Simulation summary

Formula & System & Theory & Remark & Result \\
\hline
overlayer of Br atoms on the mixed Mo/Si termination of tetragonal MoSi$_2$(110) & surface cell area 1.25 nm² & harmonic free energies on optB88-vdW//rev-vdW-DF2 & not checked against measurements; rough, and ignores reactions; a lower bound, as no denser layer was counted & θ$_{eq}$ at 200 °C and 10 Pa Br$_2$ 8.8 per nm²; θ$_{eq}$ at 300 °C and 10 Pa Br$_2$ 7.2 per nm²; θ$_{eq}$ at 400 °C and 10 Pa Br$_2$ 7.2 per nm² \\
adsorbate layer of NO on Mo$_5$Si$_3$(110) with Si termination & surface cell area 1.01 nm² & harmonic free energies on r2SCAN+rVV10//rev-vdW-DF2 & not checked against measurements; rough, and ignores reactions; a lower bound, as no denser layer was counted & θ$_{eq}$ at 200 °C and 10 Pa NO 10.9 per nm²; θ$_{eq}$ at 300 °C and 10 Pa NO 9.9 per nm² \\
NH$_3$(ads) on Ni(111) & surface cell area 0.85 nm² & harmonic free energies on r2SCAN+rVV10//rev-vdW-DF2 & not checked against measurements; rough, and ignores reactions & θ$_{eq}$ at 200 °C and 10 Pa NH$_3$ 0.0 per nm²; θ$_{eq}$ at 300 °C and 10 Pa NH$_3$ 0.0 per nm²; θ$_{eq}$ at 400 °C and 10 Pa NH$_3$ 0.0 per nm² \\
atomic O adlayer on Ru(0001) & surface cell area 1.02 nm² & harmonic free energies on optB88-vdW//rev-vdW-DF2 & rough, and ignores reactions; a lower bound, as no denser layer was counted & θ$_{eq}$ at 200 °C and 10 Pa O$_2$ 15.7 per nm²; θ$_{eq}$ at 300 °C and 10 Pa O$_2$ 15.7 per nm²; θ$_{eq}$ at 400 °C and 10 Pa O$_2$ 15.7 per nm² \\
O/HfSi(210) (atomic adlayer, Si-terminated substrate, b < c < a) & surface cell area 1.07 nm² & harmonic free energies on optB88-vdW//rev-vdW-DF2 & not checked against measurements; rough, and ignores reactions; a lower bound, as no denser layer was counted & θ$_{eq}$ at 200 °C and 10 Pa O$_2$ 15.0 per nm²; θ$_{eq}$ at 300 °C and 10 Pa O$_2$ 15.0 per nm²; θ$_{eq}$ at 400 °C and 10 Pa O$_2$ 15.0 per nm² \\
atomic H adlayer on Si/Ti-terminated Ti$_5$Si$_3$(0001) & surface cell area 1.44 nm² & harmonic free energies on RPBE//rev-vdW-DF2 & not checked against measurements; rough, and ignores reactions & θ$_{eq}$ at 200 °C and 10 Pa H$_2$ 2.1 per nm²; θ$_{eq}$ at 300 °C and 10 Pa H$_2$ 2.1 per nm²; θ$_{eq}$ at 400 °C and 10 Pa H$_2$ 2.1 per nm² \\
an adlayer of NH3 on Sc/Si-terminated ScSi(010) (axes c < a < b) & 1.16 nm² cell & harmonic free energies on r2SCAN+rVV10//rev-vdW-DF2 & not checked against measurements; rough, and ignores reactions & θ$_{eq}$ at 200 °C and 10 Pa NH$_3$ 0.9 per nm²; θ$_{eq}$ at 300 °C and 10 Pa NH$_3$ 0.0 per nm²; θ$_{eq}$ at 400 °C and 10 Pa NH$_3$ 0.0 per nm² \\
adsorbate layer of PF$_3$ on RuAl(100) with Al termination & surface cell area 1.07 nm² & harmonic free energies on rev-vdW-DF2 & not checked against measurements; rough, and ignores reactions & θ$_{eq}$ at 300 °C and 10 Pa PF$_3$ 1.9 per nm²; θ$_{eq}$ at 400 °C and 10 Pa PF$_3$ 0.9 per nm² \\
PF$_3$ adlayer on Si-terminated MnP-type RhSi(011) (b < a < c) & surface cell area 1.58 nm² & harmonic free energies on optB88-vdW//rev-vdW-DF2 & not checked against measurements; rough, and ignores reactions & θ$_{eq}$ at 200 °C and 10 Pa PF$_3$ 0.0 per nm²; θ$_{eq}$ at 300 °C and 10 Pa PF$_3$ 0.0 per nm²; θ$_{eq}$ at 400 °C and 10 Pa PF$_3$ 0.0 per nm² \\
an adlayer of atomic I on Si/Ti-terminated C54-TiSi2(131) (axes a < b < c) & 1.11 nm² cell & harmonic free energies on r2SCAN+rVV10//rev-vdW-DF2 & not checked against measurements; rough, and ignores reactions & θ$_{eq}$ at 200 °C and 10 Pa I2 5.4 per nm²; θ$_{eq}$ at 300 °C and 10 Pa I2 5.4 per nm²; θ$_{eq}$ at 400 °C and 10 Pa I2 5.4 per nm² \\
CO adlayer on the Hf/N-terminated HfN(100) surface & surface cell area 1.03 nm² & harmonic free energies on r2SCAN+rVV10//rev-vdW-DF2 & not checked against measurements; rough, and ignores reactions & θ$_{eq}$ at 200 °C and 10 Pa CO 9.7 per nm²; θ$_{eq}$ at 300 °C and 10 Pa CO 0.0 per nm²; θ$_{eq}$ at 400 °C and 10 Pa CO 0.0 per nm² \\
PF$_3$(ads) on δ-Ni$_2$Si(100), Ni termination, axes chosen so that b < a < c & surface cell area 1.05 nm² & harmonic free energies on r2SCAN+rVV10//rev-vdW-DF2 & not checked against measurements; rough, and ignores reactions & θ$_{eq}$ at 200 °C and 10 Pa PF$_3$ 3.8 per nm²; θ$_{eq}$ at 300 °C and 10 Pa PF$_3$ 3.8 per nm²; θ$_{eq}$ at 400 °C and 10 Pa PF$_3$ 3.8 per nm² \\
layer of adsorbed I atoms on Si-terminated ZrSi$_2$(021) (c < a < b setting) & surface cell area 0.92 nm² & harmonic free energies on r2SCAN+rVV10//rev-vdW-DF2 & not checked against measurements; rough, and ignores reactions; a lower bound, as no denser layer was counted & θ$_{eq}$ at 200 °C and 10 Pa I2 6.6 per nm²; θ$_{eq}$ at 300 °C and 10 Pa I2 6.6 per nm²; θ$_{eq}$ at 400 °C and 10 Pa I2 6.6 per nm² \\
adlayer of atomic H on Al/Cu-terminated θ-CuAl2(101) & surface cell area 1.41 nm² & harmonic free energies on rev-vdW-DF2 & not checked against measurements; rough, and ignores reactions & θ$_{eq}$ at 200 °C and 10 Pa H$_2$ 0.0 per nm²; θ$_{eq}$ at 300 °C and 10 Pa H$_2$ 0.0 per nm²; θ$_{eq}$ at 400 °C and 10 Pa H$_2$ 0.0 per nm² \\
an adlayer of PF3 on Rh(111) & 1.01 nm² cell & harmonic free energies on optB88-vdW//rev-vdW-DF2 & rough, and ignores reactions & θ$_{eq}$ at 200 °C and 10 Pa PF$_3$ 4.0 per nm²; θ$_{eq}$ at 300 °C and 10 Pa PF$_3$ 4.0 per nm²; θ$_{eq}$ at 400 °C and 10 Pa PF$_3$ 4.0 per nm² \\